Calculated properties

With PET-OMat-S (machine-learned potential), we obtain for ordered Ta0.5Nb0.5Pd5 in C2/m, #12 a Hill-averaged shear modulus GH of 72.89 GPa, a Hill-averaged Young's modulus of 192.0 GPa, a polycrystalline Poisson's ratio ν (Hill average) of 0.317, a speed of sound (longitudinal, polycrystalline) of 4.780 km/s, an isotropic aggregate VS of 2.475 km/s and a Debye temperature derived from elastic moduli of 330.4 K.
With DFT-HSE06, we obtain for potassium yttrium iodide (K3YI6) in R-3, #148 a theoretical VBM–CBM gap of 4.6 eV.
Calculations on Pd6AgAu3Sb2 in Cm with DFT-r2SCAN (remark: doubtful: it relaxed to a cell whose proportions differ from the given one's by over 8%) yield a formation enthalpy of -0.2 eV per atom.
With DFT-HSE06, we obtain for calcium oxide (CaO2) in Cmcm, #63 a theoretical VBM–CBM gap of 4.4 eV.
With DFT-PBEsol, we obtain for Al2Au2SeS3 in P1, #1 an electron band mass of 0.25 mₑ.
With DFT-PBEsol, we obtain for NbTa2AsB2 in Amm2, #38 (constrained to the Ta2NbAsP2 lattice) a theoretical VBM–CBM gap of 0.0 eV.
Calculations on Ca2BaPAs in P4mm, #99 with DFT-PBEsol yield a highest Γ-point phonon frequency of the simulation cell of 322.1 cm⁻¹.
With DFT-r2SCAN, we obtain for SnFe3Ge2 in P6/mmm a mass density of 7.587 g/cm³, an avg. NN distance rNN of 2.531 Å, a unit-cell edge length a of 5.191 Å, a lattice constant c of 4.047 Å and an average Fe-site bond length (10 nearest neighbors) of 2.565 Å.
Calculations on zinc cadmium mercury oxide (Zn2Cd3HgO6) in P1, #1 with DFT-r2SCAN yield a bulk elastic modulus of 117 GPa.
With DFT-r2SCAN, we obtain for CsInW2O8 in P-3m1 a theoretical minimum vertical band gap of 5.303 eV.
With SCAN+rVV10, we obtain for TiGeO4 in I-4m2, #119 (-3% isotropic strain within the (001) plane) a mean atomic volume of 11 Å³/atom.
With r2SCAN+SOC, we obtain for ordered Mg0.5Zn1.5Ag in P6/mmm, #191 (constrained to the MgPd2Zn3 lattice) a D(E) averaged from about 0.2 eV below to about 0.2 eV above EF of 0.261 states/eV per atom.